compound	symmetry	case	theory	remark	result	experimental value
Nb2TaW6	C2/m	-	hybrid DFT (HSE06)	-	density of states within about 0.2 eV of the Fermi level 0.350 states/eV per atom	-
monoclinic Pt2PdNi3	P2/m, #10	-	BLYP+SOC	-	computed band gap 0.0 eV	-
tetragonal CoPt3Al2	P4mm, #99	-	LDA (VWN)	doubtful	spin polarisation near the Fermi level -27.91 %; largest spin moment on one atom 0.424 μB	-
hexagonal thallium monofluoride	P6_3/mmc, #194	-	rev-vdW-DF2	-	formation energy -1.7 eV/atom	TlF (Pbcm): formation enthalpy -325 kJ/mol (298 K)
TiB2	R-3m	-	hybrid DFT (HSE06)	doubtful: it includes the strain energy of another functional's geometry	formation energy -0.7 eV/atom	TiB2 (P6/mmm): formation enthalpy -76.14 kcal/mol (298 K, direct synthesis calorimetry)
orthorhombic Ca2Mg2SiGe	Pmn2_1, #31	-	hybrid DFT (HSE06)	-	computed band gap 0.3 eV	-
trigonal Cu2CoCrO4	P-3m1, #164	spins 120° spiral	LDA+U	-	largest spin moment on one atom 2.481 μB; energy relative to the parallel start 0.001 meV per Cr atom	-
monoclinic Pt3Se4Te2	Cm, #8	at 4.5 GPa	HSE06+D3(BJ)	-	density of states within about 0.2 eV of the Fermi level 0.198 states/eV per atom	-